{"formula": "m-HfO2", "case": "pair made of Hf-site Al and Hf-site Ti (AlHf–TiHf), charge -1, atom: Ti with 7 O at 1.89 to 2.32 Å, part of the defect", "xc": "r²SCAN ΔSCF", "remark": "such values missed their lab check, which had only other elements", "Ti 2p XPS chemical shift vs. Ti on the Hf site (q = 0) [eV]": -0.29, "initial-state component of the Ti 2p XPS chemical shift, referenced to titanium substituting for hafnium in the 0 charge state [eV]": -0.33, "final-state contribution to the Ti 2p core-level shift relative to Ti on the Hf site in charge state 0 [eV]": 0.04}
{"formula": "Ti3AlC(001)/a-HfO2/Ti3AlC(001) stack", "case": "Ti atom (bonded to 1 H at 1.96 Å, 1 O at 2.04 Å, 1 C at 2.12 Å and 3 Al at 2.73 to 3.21 Å; bonded to the added H; in the electrode's outer plane) at interstitial H (0.9 Å outside the electrode's outer plane) in a stack", "xc": "LAK ΔSCF on r²SCAN geometries", "remark": "atoms' shifts narrowly missed their lab check; one small model of the interface; the stack's own moments are left out", "Ti 2p core-level shift relative to the same atom in the defect-free structure [eV]": -0.06}
{"formula": "rutile (TiO2)", "case": "Ti-site Os (OsTi), charge +4, atom: Ti with 6 O at 1.87 to 2.13 Å, 3.7 Å from the defect", "xc": "r²SCAN ΔSCF", "remark": "such values missed their lab check, which had only other elements", "Ti 2p binding energy shift with respect to the pristine bulk [eV]": -0.11, "Ti 2p initial-state CLS vs. defect-free bulk [eV]": -0.16, "final-state contribution to the Ti 2p core-level shift relative to the perfect crystal [eV]": 0.05}